Computed values

aqueous-phase scission of the gallium–nitrogen bond in GaCl₂(H₂O)-NHGa(OH)₂(H₂O) (a molecular model for GaN) by the HF₂⁻ ion, pathway with the entering group first bound to the metal, at 1 M etchant with 3 more explicit waters; ωB97M-V/C-PCM//B3LYP-D4 (remark: this method missed its lab check; the change with temperature is unreliable; the metal has fewer neighbors than in many solids, so may react far more easily than its film; the metal may hold too few waters; ωB97M-V's barriers on metals are below measured ones; forms with a further bridge, which can be much lower, were left out); log₁₀(k_TST/s⁻¹) per bond (80 °C, [etchant] = 1 M): 6.7
B-O bond-breaking step in the etching of borosilicate glass by aqueous F⁻ (cluster model B(OH)₂-OSi(OH)₃), 2 extra explicit H2O, [etchant] = 1 M, associative pathway; LC-ωPBE-D3(BJ)/SMD//B3LYP-D4 (remark: this method missed its lab check; the change with temperature is unreliable); log₁₀(k_TST/s⁻¹) per bond (80 °C, [etchant] = 1 M): 1.1
scission of the Si–N bond of SiF₂–NH in the SiNx ring cluster SiF₂NH(SiH₂NH)₃ by HF accompanied by H₃O⁺ in aqueous solution, associative mechanism, 3 additional explicit waters, preformed etchant complex at 1 mol/L; PBE0-D3(BJ)/SMD//B3LYP-D4 (remark: this method missed its lab check; the change with temperature is unreliable; another path, with a much lower barrier, may be taken instead; ωB97M-V's Si-N barriers are far below those from measured etch rates); log10 of the pseudo-first-order Eyring rate constant per bond in s⁻¹ at 80 °C and 1 mol/L preassociated etchant: 5.9
aqueous peracetic acid with HF oxidizing the Ge-Ge bond of the germanium model cluster Ge(GeH₃)₂(OH)-GeH₃, 3 additional explicit water molecules, 1 M preassociated etchant, stepwise oxidation; ωB97M-V/C-PCM//B3LYP-D4 (remark: this method missed its lab check; the change with temperature is unreliable; probably too high, as this functional overestimates saddles with a long O-O bond; ωB97M-V's barriers for Ge and SiGe are far above those from measured etch rates); log10 of the pseudo-first-order Eyring rate constant per bond in s⁻¹ at 80 °C and 1 mol/L preassociated etchant: -5.7
hydrolysis of the Si-Si bond in SiH(SiH₃)₂-SiH₃ (a cluster model of silicon) in aqueous solution, direct mechanism in pure water, no adduct, 4 extra explicit H2O; ωB97M-V/C-PCM//B3LYP-D4 (remark: this method missed its lab check; the change with temperature is unreliable); base-10 logarithm of the per-bond Eyring rate (s⁻¹) in neat water at 80 °C: -12.3; base-10 logarithm of the per-bond Eyring rate (s⁻¹) in neat water at 160 °C: -9.3
Si–Si bond rupture in aqueous medium with HF₂⁻ as the etching species (silicon represented by the cluster Si(SiH₃)F₂–SiH₃), 6 extra explicit H2O, [etchant] = 1 M, associative pathway; r2SCAN-D4/SMD//B3LYP-D4 (remark: this method missed its lab check; the change with temperature is unreliable; rough, as its top isn't a saddle; B3LYP-D4 and ωB97M-V disagree, so the saddle may be misplaced); log₁₀(k_TST/s⁻¹) per bond (80 °C, [etchant] = 1 M): 4.4
cleavage of the Ge–O bond by H₃PO₄ in water for the Ge(OH)₃-OSiH₃ cluster model of oxidized SiGe, 2 extra explicit H2O, [etchant] = 1 M, associative pathway; r2SCAN-D4/SMD//B3LYP-D4 (remark: this method missed its lab check; the change with temperature is unreliable); log₁₀(k_TST/s⁻¹) per bond (80 °C, [etchant] = 1 M): 5.9; log₁₀(k_TST/s⁻¹) per bond (160 °C, [etchant] = 1 M): 5.2
the aqueous cleavage of the Si-H bond of Si(CH3)3-H (a cluster model of hydrogen-rich SiC or SiCO) by HF, 3 further explicit waters, etchant at 1 mol/L, direct path with no adduct; ωB97M-V/C-PCM//B3LYP-D4 (remark: this method missed its lab check; the change with temperature is unreliable); log₁₀(k_TST/s⁻¹) per bond (80 °C, [etchant] = 1 M): -9.6
the aqueous cleavage of the Si-C bond of SiH-CH2 at a corner of the cage Si4(CH2)6, whose other corners bear H (a cluster model of SiC) by OH⁻, 3 further explicit waters, etchant at 1 mol/L, direct path with no adduct; LC-ωPBE-D3(BJ)/SMD//B3LYP-D4 (remark: this method missed its lab check; the change with temperature is unreliable); log₁₀(k_TST/s⁻¹) per bond (80 °C, [etchant] = 1 M): -10.3
neutral Si–N bond hydrolysis in SiF₃–N(CH₃)SiH₃ (SiCN cluster model) in water, microsolvated by 3 additional waters, in pure water, associative channel; ωB97M-V/C-PCM//B3LYP-D4 (remark: this method missed its lab check; the change with temperature is unreliable; ωB97M-V's Si-N barriers are far below those from measured etch rates); base-10 logarithm of the per-bond Eyring rate (s⁻¹) in neat water at 80 °C: 2.6; base-10 logarithm of the per-bond Eyring rate (s⁻¹) in neat water at 160 °C: 2.9
aqueous-phase scission of the gallium–nitrogen bond in Ga(NH₂)₂(NH₃)-NHGa(NH₂)₂(NH₃) (a molecular model for GaN) by the HF₂⁻ ion, pathway with the entering group first bound to the metal, at 1 M etchant with 3 more explicit waters; PBE0-D3(BJ)/SMD//B3LYP-D4 (remark: this method missed its lab check; the change with temperature is unreliable; the metal has fewer neighbors than in many solids, so may react far more easily than its film; the metal may hold too few waters; ωB97M-V's barriers on metals are below measured ones; forms with a further bridge, which can be much lower, were left out); log₁₀(k_TST/s⁻¹) per bond (80 °C, [etchant] = 1 M): 5.1
the aqueous cleavage of the Si-N bond of Si(OH)3-N(SiH3)2 (a cluster model of silicon nitride) by acetic acid, 3 further explicit waters, etchant at 1 mol/L, associative path; PBE0-D3(BJ)/SMD//B3LYP-D4 (remark: this method missed its lab check; the change with temperature is unreliable; ωB97M-V's Si-N barriers are far below those from measured etch rates); log₁₀(k_TST/s⁻¹) per bond (80 °C, [etchant] = 1 M): -0.1
aqueous oxidation of the Si-H bond of Si-H on the dimer of a nine-atom cage cut from Si(100) and capped with H (a cluster model of silicon) by peracetic acid with HF, microsolvated by 3 additional waters, 1 M etchant with its components preassociated, oxidation in a single step; PBE0-D3(BJ)/SMD//B3LYP-D4 (remark: this method missed its lab check; the change with temperature is unreliable; another saddle is lower in this method); log10 of the pseudo-first-order Eyring rate constant per bond in s⁻¹ at 80 °C and 1 mol/L preassociated etchant: -5.3
F⁻-induced Si–N bond scission in SiF₃-NH₂ (a cluster representing silicon nitride) in water, 3 extra explicit H2O, [etchant] = 1 M, associative pathway; PBE0-D3(BJ)/SMD//B3LYP-D4 (remark: this method missed its lab check; the change with temperature is unreliable; ωB97M-V's Si-N barriers are far below those from measured etch rates); log₁₀(k_TST/s⁻¹) per bond (80 °C, [etchant] = 1 M): 6.2
Si-O hydrolysis step in acidic wet etching of SiO₂ (modeled by the Si(OH)F₂-OSiH₃ cluster) with aqueous H₃O⁺, no added explicit water, 1 mol L⁻¹ etchant, associative reaction path; PBE0-D3(BJ)/SMD//B3LYP-D4 (remark: this method missed its lab check; the change with temperature is unreliable; with so few waters the barrier may be far off); log₁₀(k_TST/s⁻¹) per bond (80 °C, [etchant] = 1 M): -2.4; log₁₀(k_TST/s⁻¹) per bond (160 °C, [etchant] = 1 M): -0.8